| crystal | space group | system | functional | remark | result |
|---|---|---|---|---|---|
| Se | Pbam | I substituting for Se, 12.5% I | PBEsol | doubtful | DOS within ~0.4 eV of E_F 0.374 states/eV per atom |
| ordered K1.5Na0.5Se | P-4m2 | - | SevenNet-l3i5+D3(BJ) (machine-learned potential) | - | volume per atom 33.9 Å^3/atom |